Calculated properties

rhombohedral Tl<sub>3</sub>Na<sub>3</sub>GeI<sub>8</sub> (space group R-3m, #166); r2SCAN+rVV10; specific heat capacity at constant volume c<sub>V</sub> (T = 298 K) 0.209 J/g·K